Calculated properties

r2SCAN+rVV10//rev-vdW-DF2 gives loss of a C atom from CCHC* to the Co(0001) surface, leaving CHC* + C* (remark: not checked against measurements) a reaction energy (each species adsorbed separately) of 0.18 eV. r2SCAN+rVV10//rev-vdW-DF2 gives CH2CHCHCH2(ads) → CH2CHCHCH(ads) + H(ads) on the Ru(0001) surface (remark: not checked against measurements) a reaction energy (each species adsorbed separately) of -0.34 eV. r2SCAN+rVV10 predicts that the reaction O-H* + Hf(NMe2)4 → O-Hf(NMe2)3* + HNMe2 (Hf(NMe2)4 = tetrakis(dimethylamido)hafnium) at a full inhibitor layer of acetic acid (bound by AcOH + OH* → C2H3O2* + H2O; 0.7 per nm²) on SiOCH, modeled as methylated amorphous SiO2 with 2.8 Si-CH3 and 1.4 OH per nm² (1.45 nm² periodic slab model) (remark: not checked against measurements; one patch of a glass that a learned potential made; the slab may have a lower form) has a reaction energy (from the separated reactants to the adsorbed products) of -1.51 eV and a reaction energy (from the separated reactants to the separated products) of -0.75 eV. rev-vdW-DF2 predicts that the reaction CHNH2* → CNH2* + H* on Si-terminated PtSi(011) (axes b < a < c) (remark: not checked against measurements; the surface itself rearranges) has a reaction energy (each species adsorbed separately) of 0.41 eV. r2SCAN on r2SCAN+rVV10 geometries gives the reaction Si-O + H2 → Si-H + H-O of one molecule with one Si-O bond in organosilicate glass (SiCOH) with CH2 as a quarter of its bridges (modelled as Si32C16O48H32) (mean over 3 typical bonds) (remark: the same calculation in r2SCAN+rVV10 missed its lab check on reaction energies; the glass is a bond-switching model) a reaction energy (from the free gas and the empty glass, negative if favourable) of 1.88 eV. rev-vdW-DF2 predicts that dissociation of adsorbed OSiO into adsorbed SiO and an adsorbed O atom on Si-terminated IrSi(011) (axes b < a < c) (remark: not checked against measurements) has a reaction energy (each species adsorbed separately) of 1.22 eV. HSE06-D3(BJ)//r2SCAN+rVV10 gives the reaction Si-H* + SiMe3(NMe2) → Si-SiMe3* + HNMe2 (SiMe3(NMe2) = (dimethylamino)trimethylsilane) on H-terminated Si0.5Ge0.5(100)-(2×1) (one H per dimer atom) (1.22 nm² periodic slab model) (remark: not checked against measurements; one random arrangement of the alloy) a reaction energy (from the separated reactants to the adsorbed products) of -0.52 eV, a reaction energy (from the separated reactants to the separated products) of -0.17 eV and a desorption energy of the gaseous product of 0.35 eV. rev-vdW-DF2//r2SCAN+rVV10 predicts that the reaction HfCp2Me2 → Hf(C5H5)2Me* + Me* (HfCp2Me2 = bis(cyclopentadienyl)dimethylhafnium) on bare W(110) slab (1.13 nm² periodic slab model) (remark: not checked against measurements) has a reaction energy (from the separated reactants to the adsorbed products) of -2.73 eV. RPBE//rev-vdW-DF2 gives H2* dissociation to 2 H* on Mo(321) pre-covered with 10.8 F atoms/nm² (periodic surface cell of 1.11 square nanometres) (remark: not checked against measurements) a reaction energy (each species adsorbed separately) of -0.25 eV. r2SCAN+rVV10//rev-vdW-DF2 predicts that decomposition of adsorbed C2H5 to adsorbed CH3 and adsorbed CH2 on the Ir(211) surface (remark: not checked against measurements) has a reaction energy (each species adsorbed separately) of -0.55 eV. RPBE//rev-vdW-DF2 gives the reaction CHCHC* → C2H2* + C* on Si-terminated hexagonal MoSi2(10-11) (remark: not checked against measurements) a reaction energy (each species adsorbed separately) of 0.15 eV. rev-vdW-DF2 predicts that the reaction cyclo[CCCHCHCH]* → CHCHCHCC* on Al-terminated θ-CuAl2(001) (remark: not checked against measurements; the surface itself rearranges) has a reaction energy (each species adsorbed separately) of 0.75 eV. r2SCAN+rVV10 predicts that the reaction Si-H* + SiH3Cl → Si-Cl* + SiH4 on (110)-oriented silicon terminated with one hydrogen per topmost surface atom (1.25 nm² periodic slab model) (remark: not checked against measurements) has a reaction energy (from the separated reactants to the adsorbed products) of -0.16 eV, a reaction energy (from the separated reactants to the separated products) of -0.04 eV and a desorption energy of the gaseous product of 0.12 eV. HSE06-D3(BJ)//r2SCAN+rVV10 predicts that the reaction O-H* + MoCl5 → O-MoCl4* + HCl on amorphous HfO2 with 6.7 OH per nm² (1.19 nm² cell) (remark: not checked against measurements; one patch of a glass that a learned potential made; other bonds change too) has a reaction energy (from the separated reactants to the adsorbed products) of -2.58 eV, a reaction energy (from the separated reactants to the separated products) of -1.96 eV and a desorption energy of the gaseous product of 0.62 eV. ωB97M-V//r2SCAN+rVV10 gives the reaction N-[C3H7Cl2Si]* + HfCl4 → N-HfCl3* + [C3H7Cl2Si]Cl at a full inhibitor layer of trichloro(propyl)silane (bound by Si(nPr)Cl3 + H* → SiC3H7Cl2* + HCl; 2.6 per nm²) on amorphous Si3N4 with 4.3 NH2 and 4.3 NH per nm² (1.16 nm² cell) (remark: not checked against measurements; its edge-sharing tetrahedra may be unusually reactive; one patch of a glass that a learned potential made; the slab has a lower form) a reaction energy (from the separated reactants to the adsorbed products) of 0.23 eV and a reaction energy (from the separated reactants to the separated products) of 0.87 eV. r2SCAN+rVV10//rev-vdW-DF2 predicts that the reaction Al(C2H5)2Cl* → Al(C2H5)2* + Cl* on Al-terminated Al3Ta(110) (remark: this method puts whole depositions too far uphill) has a reaction energy (each species adsorbed separately) of 0.58 eV. rev-vdW-DF2 predicts that the reaction CH3NH2* → CH3NH* + H* on N-terminated ε-TaN(10-11) (remark: not checked against measurements) has a reaction energy (each species adsorbed separately) of -1.13 eV. r2SCAN+rVV10//rev-vdW-DF2 predicts that CH2C* → CHC* + H* on the Al-terminated RuAl(100) surface (remark: not checked against measurements) has a reaction energy (each species adsorbed separately) of 0.38 eV. optB88-vdW//rev-vdW-DF2 gives CH3C(N)NCHO(ads) → CH3C(N)NCO(ads) + H(ads) on the Cu(111) surface (remark: not checked against measurements) a reaction energy (each species adsorbed separately) of 0.55 eV. RPBE//r2SCAN+rVV10 predicts that the reaction O-H* + HfCl4 → O-HfCl3* + HCl (first ligand exchange) on OH-terminated α-Al2O3(0001) with a bridging-OH coverage of 15.3 per nm² (1.37 nm² simulation cell) (remark: not checked against measurements; other bonds change too) has a reaction energy (from the separated reactants to the separated products) of -0.48 eV, a reaction energy (from the separated reactants to the adsorbed products, before desorption) of -0.64 eV and a desorption energy of the gaseous product of 0.16 eV. RPBE//rev-vdW-DF2 gives the reaction SiCl3* → SiCl2* + Cl* on Ni/Si-terminated NiSi(010) (axes b < a < c) (remark: not checked against measurements) a reaction energy (each species adsorbed separately) of -0.67 eV. r2SCAN+rVV10//rev-vdW-DF2 predicts that the reaction OH* → H* + O* on Rh(111) precovered with 11.9 O per nm² (1.01 nm² cell) (remark: not checked against measurements; the slab's lower magnetic state isn't used) has a reaction energy (each species adsorbed separately) of 0.46 eV. rev-vdW-DF2 on r2SCAN+rVV10 geometries gives the reaction B-C + H2 → B-H + H-C of one molecule with one B-C bond in a-SiBCN containing 8 at.% H (Si28B24N54C8H10 cell) (one representative bond, d(B–C) = 1.61 Å, attacked B bound to 2 N + 1 C, leaving C to 1 B + 3 Si, angles to the bond at C = 102°, 110°, 132°) (remark: the same calculation in r2SCAN+rVV10 missed its lab check on reaction energies; the glass is a bond-switching model; this glass's gap and easiest reactions may be those of defects) a reaction energy (from the free gas and the empty glass, negative if favourable) of 0.30 eV. r2SCAN on r2SCAN+rVV10 geometries gives the reaction Si-C + HF → Si-F + H-C of one molecule with one Si-C bond in non-crystalline SiC hydrogenated to 42 at.% H (cell formula Si40C44H60) (at one 1.91 Å bond picked for a low product, with the attacked Si bonded to 1 H and 3 C, and the leaving C to 1 H and 3 Si at angles of 101°, 103° and 131° to the bond) (remark: the same calculation in r2SCAN+rVV10 missed its lab check on reaction energies; the glass is a bond-switching model) a reaction energy (from the free gas and the empty glass, negative if favourable) of -2.03 eV.